DFT results

With r2SCAN+rVV10//rev-vdW-DF2, we obtain for the dissociation of adsorbed Rh(PF3) into adsorbed Rh and adsorbed PF3 on the Rh(111) surface at an initial phosphorus coverage of 6.0 atoms/nm² (supercell area of 1.01 nm²) (remark: the same calculation in rev-vdW-DF2 missed its lab check on clean surfaces' barriers; the surface itself rearranges; the barrier may be too high, as the path starts above the reactants' lowest state; the slab's lower magnetic state isn't used) an activation barrier for the back reaction starting from separately adsorbed products of 0.87 eV.
Calculations on HCN(a) → CN(a) + H(a) on the Pt(111) facet with rev-vdW-DF2 (remark: this method missed its lab check) yield an Ea from the adsorbed reactant of 0.97 eV and an apparent activation energy relative to the gas-phase reactant of -0.15 eV.
With r2SCAN molecular dynamics, we obtain for the recoil ejection of Cu from the surface of initially bare Cu(100), then modified (added Cl: 3.9 per nm²) (kick along the outward normal to the Cu atom, which has 8 Cu-Cu and 1 Cu-Cl bonds to the surface and lies 1.69 Å below the highest atom, 1.01 nm² cell at 0 K) (remark: this method missed its lab check on differences between elements' cohesive energies; it probably has to squeeze past another atom) a threshold recoil energy of 5.28 eV and a threshold recoil energy / frozen-atom removal energy of 1.20.
Calculations on the recoil ejection of H from the surface of initially clean Si(100)-p(2×2) (asymmetric dimers) with 1.7 H/nm² added (outward normal impulse on an outermost hydrogen atom bound to 1 surface silicon atom, recoil energy 3.689 eV, one trajectory in a 1.18 nm² simulation cell at 0 K) with r2SCAN molecular dynamics yield a largest force drawing H back toward the surface of 2.90 eV/Å, an outward normal displacement of H at peak force of 0.53 angstrom, an angle between the flight direction and the surface normal as the H comes clear of 27 deg, a tangential kinetic energy of the hydrogen atom as it breaks free of the surface of 0.05 eV, an E_kin of the slab at the instant the ejected H clears the surface of 0.03 eV and a maximum displacement magnitude among slab atoms when the H recoil has just cleared the surface of 0.08 angstrom.
Calculations on a complex of Cl at the C position and Mg at the Si position (Cl_C–Mg_Si) in 4H-silicon carbide (ground-state structure at each charge state q) with r²SCAN (remark: not checked against measurements) yield an E(0/1-) - E_VBM of 2.36 eV, a linear pressure coefficient of ε(0/-1) − E_VBM of 6 meV/GPa and a shift per unit pressure of the (0/-1) trap depth measured from the conduction band edge, EC − ET of -4 meV/GPa.
With HSE06 on r2SCAN geometries, we obtain for an O atom (bonded to 1 In and 2 Ga; 2.63 Å from the defect) at interstitial H (charge -1; as H on metal; nearest metals In at 1.8 Å, In at 2.0 Å, Ga at 2.8 Å, Ga at 2.8 Å and In at 3.2 Å) in indium gallium oxide (amorphous, 1 In per 5 Ga) (remark: such values missed their lab check; a learned potential made the glass; usually not the lowest form at this charge; includes a lasting rearrangement of the glass) a NQCC C_Q for ¹⁷O of 5.83 MHz.
Calculations on Si2H6 adsorbed on GaN(0001), with OH on three in four of the top Ga atoms and H2O on the rest (coverage 0.95 per nm², intact) with ωB97M-V//r2SCAN+rVV10 (remark: not checked against measurements; the slab has an unscreened polarization field; the surface is metastable, as it has a lower form) yield an adsorption energy (negative if bound) of -0.35 eV.
With r2SCAN+rVV10, we obtain for the reaction H2O(g) + H* → OH* + H2(g) (exchange with a surface group; the molecule's H atom bonds to the surface group's H atom, and the rest of the molecule stays on the surface) at a surface In atom on H/InN(0001) (H on 3 of every 4 surface atoms, 1.30 nm² slab cell) (remark: not checked against measurements) an adsorption energy of the reactant before it reacts (negative values mean binding) of -1.17 eV, a reaction energy from separated reactants to separated products of -0.66 eV, an energy of reaction from isolated reactants to adsorbed products, before any product desorbs of -0.75 eV and an energy required to desorb the gaseous product of 0.09 eV.
Calculations on the reaction Cu(Me-amd)* → Cu(CH3NC(CH3)NCH2)* + H* on Al-terminated θ-CuAl2(001) precovered with 2.2 Me-amd per nm² (1.83 nm² cell, Me-amd: N,N'-dimethylacetamidinate) with RPBE//rev-vdW-DF2 (remark: the layer has a lower arrangement that the search missed; the surface itself rearranges; the layer rearranges into a higher form than its reference, and a lower one may exist; any barrier to entering the layer is left out) yield an apparent activation energy relative to the gas-phase reactant of -0.44 eV.
Calculations on the 10 non-hydroxyl O atoms (those within 4 Å of the defect) at interstitial H (charge -1; as a hydroxyl; nearest metals Ga at 2.6 Å, In at 2.7 Å, In at 2.8 Å, In at 3.0 Å and In at 3.4 Å) in amorphous InGaZnO_x (In/Ga/Zn molar ratio 3/2/1) with r²SCAN (remark: not checked against measurements; a learned potential made the glass; it may ionize in a larger cell; metals trap two of the electrons, and in HSE06 such forms are almost never as stable as charge +1; without the cell's charged background, about 0.2 eV higher per unit of positive charge) yield a site-averaged initial-state O 1s CLBE shift relative to the same sites without the defect of -0.12 eV.
Calculations on an In atom (bonded to 5 O and 1 H; to 5 O without the defect; 1.93 Å from the defect) at an O vacancy holding one H (charge +1; as H on metal; the missing O was bonded to 1 In and 2 Ga; nearest metals Ga at 1.8 Å, In at 1.9 Å, Ga at 2.8 Å, Ga at 3.3 Å and Ga at 3.4 Å) in amorphous InGaZnO_x (In/Ga/Zn molar ratio 2/3/1) with r²SCAN (remark: such values missed their lab check, which had only other elements; a learned potential made the glass) yield a C_Q(¹¹⁵In) of 141 MHz and a quadrupolar asymmetry of 0.45.
Calculations on Cl diffusion toward the bulk at the Ni-terminated (100) face of δ-phase Ni2Si (axes b < a < c, 1.9 Cl atoms/nm², from its most stable site on the surface to that 2.15 to 4.3 Å deep) with rev-vdW-DF2 (remark: not checked against measurements; a whole plane shifted sideways, so it may depend on the slab's size; the saddle leads to a state with a displaced host atom) yield an overall electronic energy barrier (w/o ZPVE) of 7.39 eV, a zero-point vibrational energy (ZPVE) correction to the barrier height of 0 eV and a preexponential factor A at 300 °C of 1.8e+12 s⁻¹.
With rev-vdW-DF2, we obtain for the reaction CoCp(CO)2* → Co(cyclo[CCHCHCHCH])(CO)2* + H* on Co/Si-terminated CoSi(100) precovered with 2.6 N(CH3)2 per nm² (supercell area of 1.56 nm²) (remark: this method missed its lab check on clean surfaces' barriers) an apparent activation energy relative to the gas-phase reactant of -1.60 eV and a transition-state energy relative to that on the clean surface, both referenced to the gas phase of 0.50 eV.
With r2SCAN ΔSCF on r2SCAN+rVV10 geometries, we obtain for an O atom (in C4FeO4; bonded to C; 3.8 Å above the adsorbate-free surface's top heavy atom; one of 2 alike) of the adsorbed product of the step Fe(CO)5 → Fe(CO)4* + CO on hydroxylated α-Al2O3(0001), with 15.3 bridging OH per nm² (coverage 0.73 per nm²) (remark: its lab check passed, but had no case like this; the product may have lower forms; less sure, as electrons probably drifted into a level that the hole pulls down) a binding energy Eb of the oxygen 1s level with respect to the vacuum level of the surface without adsorbates (calibrated to one measured line) of 537.44 eV, an O 1s CLS relative to the substrate component of 3.20 eV and an O 1s final-state shift vs. the substrate line of 0.10 eV.
With harmonic transition-state theory on optB88-vdW//rev-vdW-DF2, we obtain for Cl loss from cyclo[C(CH2CH3)(SiCl)CHCHCHCH]* to the surface, giving cyclo[C(CH2CH3)(Si)CHCHCHCH]* + Cl*, on Co/Si-terminated CoSi2(110) (remark: the same calculation in rev-vdW-DF2 missed its lab check on barriers) a log10(kf/s⁻¹) at 200 °C of 6.4, a log10(kf/s⁻¹) at 300 °C of 7.7, a log10(kf/s⁻¹) at 400 °C of 8.6 and a log10 of the reverse rate constant in s⁻¹ at 300 °C, per site at unit coverages of 8.7.
With HSE06, we obtain for S at the O position (S_O) in m-zirconium dioxide (charge -1, spin 1/2, on the O site with 3 Zr at a mean 2.09 Å, about C1 symmetry, nucleus: Zr with 6 O at 2.15 to 2.29 Å and 1 S at 2.42 Å, with the most spin) a Voronoi atomic spin population ρ of 0.372 electrons, a PAW-sphere s spin population of the atom of 0.027 electrons and an integrated d spin density inside the atomic PAW sphere of 0.274 electrons.
Calculations on an O atom (bonded to 1 In and 3 Zn; 2.81 Å from the defect) at interstitial H (charge -1; as a hydroxyl; nearest metals Zn at 2.5 Å, Zn at 2.7 Å, In at 2.8 Å, In at 2.8 Å and In at 2.9 Å) in indium zinc oxide (amorphous, 5 In per 1 Zn) with r²SCAN (remark: such values missed their lab check; a learned potential made the glass; it may ionize in a larger cell; metals trap two of the electrons, and in HSE06 such forms are almost never as stable as charge +1; the sign means little, as η is near 1) yield a NQCC C_Q for ¹⁷O of 1.90 MHz and a quadrupolar asymmetry of 0.92.
Calculations on zinc blende GaN with Be on 12.5% of the cation sites and Hf on 12.5% of the cation sites (stress-free, one quasi-random Ga36Be6Hf6N48 cell) with r2SCAN+rVV10 (remark: not checked against measurements) yield a cell parameter a of 4.486 angstrom.
With r2SCAN+rVV10, we obtain for a substrate-free HfO2 film with a thickness of 4 cation layers, cut parallel to the (011) plane of the polar Pca21 crystal (spontaneous polarization along c, positive termination takes up 1 OH⁻ and negative termination 1 H⁺, both per 37 Å²) (remark: not checked against measurements; the bare film is only metastable; sensitive to the arrangement of H) an ionisation energy minus that of the adsorbate-free film (taken from the bulk valence band edge, mean of both sides) of 0.15 eV.
With HSE06 ΔSCF on r2SCAN+rVV10 geometries, we obtain for a C atom (in a molecule with no bond to the surface; bonded to O and 3 C) of intact adsorbed tBuOH on amorphous SiO2 with 4.1 OH per nm² (coverage 0.69 per nm²) (remark: its lab check passed, but had no case like this; one small patch, and a learned potential made the glass; the surface is metastable, as it has a lower form) a binding energy Eb of the carbon 1s level with respect to the vacuum level of the surface without adsorbates (calibrated to one measured line) of 292.41 eV.
Calculations on an In atom (bonded to 4 O; to 5 O without the defect; 2.55 Å from the defect) at an O vacancy holding one H (charge +1; as H on metal; the missing O was bonded to 3 In and 1 Ga; nearest metals In at 2.0 Å, In at 2.1 Å, Ga at 2.4 Å, In at 2.6 Å and In at 3.8 Å) in indium gallium oxide (amorphous, 1 In per 1 Ga) with LAK on r2SCAN geometries (remark: such values missed their lab check, which had only other elements; a learned potential made the glass) yield a C_Q(¹¹⁵In) of 237 MHz.
With rev-vdW-DF2, we obtain for atomic chlorine incorporated interstitially just below the (100)-oriented W surface (energetically most favourable site 2.15–4.3 Å into the slab, at 1.2 Cl atoms per square nanometre) a height of the chlorine atom over the uppermost atoms of the pristine surface of -4.02 angstrom, a minimum Cl–W interatomic distance of 2.18 angstrom and a q_Bader(Cl) of -0.95 e.
Calculations on an O atom (bonded to 3 In and 1 Ga at 1.97 to 2.31 Å) in indium gallium oxide (amorphous, 2 In per 1 Ga) (sample 5, generated by quenching, no defect introduced) with LAK on r2SCAN geometries (remark: such values missed their lab check; a learned potential made the glass) yield a NQCC C_Q for ¹⁷O of 3.53 MHz.
Calculations on substitutional C on an O site with added F near the amorphous SiO2/amorphous InGaZnO4 interface (1.7 Å from interface 1 on the amorphous InGaZnO4 side) with TASK (remark: one site in one model; one charge is only metastable; the passivant doesn't stay bonded at the defect; includes a wider rearrangement of the stack; an unsure charge correction; the same calculation in HSE06 missed its lab check) yield a thermodynamic transition level ε(+3/+2) relative to the valence band maximum of amorphous InGaZnO4 of 3.69 eV.